First-principles data

## θ-aluminum oxide, (Si_Al–V_O) defect complex, charge +1, at a 3-fold site of O, C1 symmetry
r2SCAN results
mean separation of the defect's silicon atom from 3 neighbouring oxygen atoms: 1.702 Å
total spin magnetic moment: 0 μB